Computed values

At the HSE level, rhombohedral SnSb2Te4 (space group R-3m, no. 166) shows a calculated VBM–CBM gap of 0.2 eV.

According to HSE, triclinic Zr7O11N2 (space group P1, no. 1) has a calculated VBM–CBM gap of 4.6 eV.

At the TASK level, tetragonal Ag2BeSnS4 (space group I-4, no. 82) shows a calculated VBM–CBM gap of 2.0 eV.

According to HSE, rhombohedral CdGa4Sb4S (space group R3m, no. 160) has a calculated VBM–CBM gap of 0.7 eV.

At the r2SCAN+U level, Mg4VO5 (space group C2/m) shows a calculated VBM–CBM gap of 2.6 eV.

At the r²SCAN level, tetragonal MgZr3N4 (space group I4/mmm, no. 139) shows a calculated VBM–CBM gap of 0.0 eV.

In the lab, ZrAl2 (P63/mmc) shows a band gap of 0 eV (a metal, no gap). According to r²SCAN, orthorhombic ZrAl2 (zirconium dialuminide) (space group Cmmm, no. 65) has a calculated VBM–CBM gap of 0.0 eV.

At the HSE level, CeHf7O16 (space group P-1) shows a calculated VBM–CBM gap of 3.8 eV.

At the HSE level, monoclinic AgZnGaS3 (space group Cm, no. 8) shows a calculated VBM–CBM gap of 2.0 eV.

According to HSE, monoclinic BaMo2O4(AsO4)2 (space group P2_1/c, no. 14) has a calculated VBM–CBM gap of 4.4 eV.

According to HSE, tetragonal Ca5Au2N4 (space group P4/ncc, no. 130) has a calculated VBM–CBM gap of 1.1 eV.

At the r²SCAN level, orthorhombic Hf2N (dihafnium nitride) (space group Pnnm, no. 58) shows a calculated VBM–CBM gap of 0.0 eV.